First-principles data

clean Cu(100), ordered monolayer of the thiol C18H38S (R-SH → RS* + ½ H2, R = octadecyl) by rev-vdW-DF2 (remark: not checked against measurements; without the metal adatoms that real thiolates bind; a small difference, which magnifies errors) => reaction energy ΔEr per molecule inserted into the monolayer (from 3.94 to 4.51 molecules/nm², negative if downhill) -2.7 eV, reaction energy ΔEr per molecule inserted into the monolayer (from 4.51 to 5.26 molecules/nm², negative if downhill) -2.8 eV
clean Ru(0001), inhibitor layer of thiophene (bound by thiophene → C4H4S*), 1.57 nm² cell by rev-vdW-DF2//r²SCAN+rVV10 (remark: r2SCAN+rVV10 missed its lab check on layers' densities and losses) => mean reaction energy of the molecules added between 0 and 0.6 per nm² -3.84 eV, mean reaction energy of the molecules added between 0.6 and 1.3 per nm² -3.62 eV, mean reaction energy of the molecules added between 1.3 and 1.9 per nm² -3.57 eV
a-HfO2 (6.7 OH/nm²), inhibitor layer of pyrrole (bound by pyrrole + OH* → C4H4N* + H2O), 1.19 nm² cell by r²SCAN+rVV10 (remark: this method missed its lab check on layers' densities and losses; one patch of a glass that a learned potential made) => mean reaction energy of the molecules added between 0 and 0.8 per nm² 0.16 eV, mean reaction energy of the molecules added between 0.8 and 1.7 per nm² 0.52 eV, mean reaction energy of the molecules added between 1.7 and 2.5 per nm² 0.59 eV
amorphous Al2O3 with 7.2 OH per nm², inhibitor layer of benzotriazole (bound by benzotriazole + OH* → C6H4N3* + H2O), 1.11 nm² cell by HSE06-D3(BJ)//r²SCAN+rVV10 (remark: r2SCAN+rVV10 missed its lab check on layers' densities and losses; one patch of a glass that a learned potential made; the slab has a lower form) => mean reaction energy of the molecules added between 0 and 0.9 per nm² -0.77 eV, mean reaction energy of the molecules added between 0.9 and 1.8 per nm² -0.58 eV, mean reaction energy of the molecules added between 1.8 and 2.7 per nm² -0.74 eV, mean reaction energy of the molecules added between 2.7 and 3.6 per nm² -0.25 eV, mean reaction energy of the molecules added between 3.6 and 4.5 per nm² 0.78 eV
methyl-terminated amorphous SiO2 with residual OH (2.8 Si-CH3 and 1.4 OH per nm²), a model of SiOCH, inhibitor layer of bis(dimethylamino)dimethylsilane (bound by SiMe2(NMe2)2 + H* → SiC4H12N* + C2H7N), 1.45 nm² cell by rev-vdW-DF2//r²SCAN+rVV10 (remark: r2SCAN+rVV10 missed its lab check on layers' densities and losses; another form might fill its gaps; one patch of a glass that a learned potential made; the slab may have a lower form) => mean reaction energy of the molecules added between 0 and 0.7 per nm² -1.04 eV, mean reaction energy of the molecules added between 0.7 and 1.4 per nm² 0.32 eV
clean W(110), inhibitor layer of butylsilane (bound by SiH3(nBu) → SiC4H11* + ½ H2), 1.48 nm² cell by rev-vdW-DF2//r²SCAN+rVV10 (remark: r2SCAN+rVV10 missed its lab check on layers' densities and losses) => mean reaction energy of the molecules added between 0 and 0.7 per nm² -2.52 eV, mean reaction energy of the molecules added between 0.7 and 1.3 per nm² -2.62 eV, mean reaction energy of the molecules added between 1.3 and 2 per nm² -2.59 eV, mean reaction energy of the molecules added between 2 and 2.7 per nm² -2.50 eV, mean reaction energy of the molecules added between 2.7 and 3.4 per nm² -2.90 eV, mean reaction energy of the molecules added between 3.4 and 4 per nm² -3.38 eV
bare Mo(110), ordered monolayer of the alcohol C12H26O (R-OH → RO* + ½ H2, R = dodecyl) by optB88-vdW on rev-vdW-DF2 geometries (remark: not checked against measurements; a small difference, which magnifies errors) => reaction energy ΔEr per molecule inserted into the monolayer (from 3.58 to 4.09 molecules/nm², negative if downhill) -2.8 eV, reaction energy ΔEr per molecule inserted into the monolayer (from 4.09 to 4.77 molecules/nm², negative if downhill) -2.5 eV